Task: estimate the rev-vdW-DF2 result for the reaction CHC(C)CH(O)CC* → CHC(C)CHO* + C2* on Ir(100).
Answer: C···C distance in the TS, breaking bond 2.17 angstrom, imaginary frequency of the transition state (magnitude, rigid slab) 220 cm-1, q_Bader(ads) at the TS -1.29 e and zero-point energy contribution to the forward activation barrier -0.03 eV

Q: What does rev-vdW-DF2 give for the reaction C2H4* → 2 CH2* on Si-terminated NiSi2(111) precovered with 15.6 Si per nm² (1.15 nm² cell) (remark: the surface itself rearranges)?
A: The C···C distance in the TS, breaking bond is 2.23 angstrom, the imaginary frequency of the transition state (magnitude, rigid slab) is 408 cm-1, the q_Bader(ads) at the TS is -1.55 e and the zero-point energy contribution to the forward activation barrier is -0.11 eV.

Q: What does rev-vdW-DF2 give for C₆H₆* → CHCHCHCHCHCH* on the (111) facet of Pt?
A: The C···C distance in the TS, breaking bond is 2.07 angstrom, the imaginary frequency of the transition state (magnitude, rigid slab) is 418 cm-1, the q_Bader(ads) at the TS is 0.05 e and the zero-point energy contribution to the forward activation barrier is -0.10 eV.

Task: estimate the rev-vdW-DF2 result for scission of surface-bound CHC(C)CHCHC into surface-bound CHCCHCHC and a carbon adatom on the Al termination of Ni₂Al₃(101̄1).
Answer: C···C distance in the TS, breaking bond 2.02 angstrom, imaginary frequency of the transition state (magnitude, rigid slab) 303 cm-1, q_Bader(ads) at the TS -6.23 e and zero-point energy contribution to the forward activation barrier -0.07 eV